Calculated properties

r2SCAN+rVV10 predicts that the (100) monoclinic Sn2Cd2SbAs3 surface (C2) (CdSn termination above 2 As and, on the other side, SbAs termination above CdSn) has an avg. surface energy γs of 0.79 J/m^2 and a mean direction-averaged surface stress (tensile positive) of 0.7 N/m.

r²SCAN predicts that the (100) tetragonal Ru2HfY surface (P4/mmm) (YHf termination above 2 Ru and, on the other side, 2 Ru termination above YHf) has an avg. surface energy γs of 2.52 J/m^2 and a mean direction-averaged surface stress (tensile positive) of 0.7 N/m.

r²SCAN gives the (111) cubic ZnGd3O surface (Pm-3m) (Gd3Zn termination above O and, on the other side, O termination above Gd3Zn) an avg. surface energy γs of 0.97 J/m^2 and a mean direction-averaged surface stress (tensile positive) of 0.3 N/m.

r²SCAN gives the (111) cubic InPt4La surface (F-43m) (3 Pt termination above In and, on the other side, La termination above Pt) an avg. surface energy γs of 1.30 J/m^2 and a mean direction-averaged surface stress (tensile positive) of 1.9 N/m.